First-principles data

According to r²SCAN, double perovskite TaAlCa₂O₆ (temperature: 1300, phases: crystal) has a crystal volume V at T = 1300 K from ab initio MD of 11.60 Å³ per atom.